Computed values

crystal  symmetry  system  method  remark  result
B-Ta2O5  C2/c  point defect Si_i  r2SCAN with HSE06 band edges + a polaron self-interaction correction  a lower state may be missing; an unsure finite-size correction; such peaks were too low in GaN  Eem (radiative h⁺ capture, initial charge +3) 2.78 eV
rutile TiO2  -  point defect Al_i  r2SCAN with HSE06 band edges + a polaron self-interaction correction  a lower state may be missing; such peaks were too low in GaN  Eem (radiative h⁺ capture, initial charge +2) 2.51 eV
ZB GaAs  -  point defect Ru_i  r2SCAN with HSE06 band edges  a lower state may be missing; such peaks were too low in GaN  emission maximum assuming radiative electron capture by a center of charge +1 0.60 eV
normal spinel MgAl2O4  -  point defect As_i  r2SCAN with HSE06 band edges  a lower state may be missing; an unsure finite-size correction; such peaks were too low in GaN  emission maximum assuming radiative electron capture by a center of charge +3 1.11 eV
monoclinic As2 Se3  C2/m  point defect Cu_i  r2SCAN+rVV10 with HSE06 band edges  a lower state may be missing; such peaks were too low in GaN; this method missed its lab check on levels  Eem (radiative h⁺ capture, initial charge -1) 0.30 eV
2H-WS2  P63/mmc  C on S's site  r2SCAN+rVV10 with HSE06 band edges  such peaks were too low in GaN  emission maximum assuming radiative electron capture by a center of charge 0 0.86 eV
orthorhombic ordered Hf0.5Zr0.5O2  Cmmm  point defect Sb_Zr  r2SCAN with HSE06 band edges  such peaks were too low in GaN; this method missed its lab check on levels  Eem (radiative h⁺ capture, initial charge -1) 1.88 eV
m-ZrO2  -  point defect B_Zr  r2SCAN with HSE06 band edges + a polaron self-interaction correction  such peaks were too low in GaN; this method missed its lab check on levels  emission maximum assuming radiative electron capture by a center of charge 0 2.94 eV
hafnon (HfSiO4)  -  point defect B_i  r2SCAN with HSE06 band edges  a lower state may be missing; a charge may not be stable; such peaks were too low in GaN  Eem (radiative h⁺ capture, initial charge -2) 4.20 eV
cubic AlP  -  point defect Co_Al  r2SCAN with HSE06 band edges  such peaks were too low in GaN; this method missed its lab check on levels  emission maximum assuming radiative electron capture by a center of charge 0 1.18 eV
rutile MgF2  -  point defect As_F  r2SCAN with HSE06 band edges  an unsure finite-size correction; such peaks were too low in GaN  emission maximum assuming radiative electron capture by a center of charge +2 2.04 eV
α-AlF3  R-3c  point defect Ni_i  r2SCAN with HSE06 band edges  a lower state may be missing; an unsure finite-size correction; such peaks were too low in GaN  emission maximum assuming radiative electron capture by a center of charge +2 3.45 eV
ZnInGaO4  R3m  Na on Zn's site  r2SCAN with HSE06 band edges + a polaron self-interaction correction  such peaks were too low in GaN; this method missed its lab check on levels  emission maximum assuming radiative electron capture by a center of charge 0 1.52 eV
cubic Dy2O3  -  point defect Mg_Dy, at the 8a Wyckoff position with 6 O nearest neighbours, average distance 2.28 Å  r2SCAN with HSE06 band edges + a polaron self-interaction correction  such peaks were too low in GaN; this method missed its lab check on levels  emission maximum assuming radiative electron capture by a center of charge 0 3.11 eV
cubic BAs  F-43m  Fe on B's site  r2SCAN with HSE06 band edges  such peaks were too low in GaN; this method missed its lab check on levels  Eem (radiative h⁺ capture, initial charge -1) 0.99 eV
CuAu-ordered GaAlAs2  P-4m2  H on As's site, an ordered alloy  r2SCAN with HSE06 band edges  such peaks were too low in GaN  emission maximum assuming radiative electron capture by a center of charge +2 0.67 eV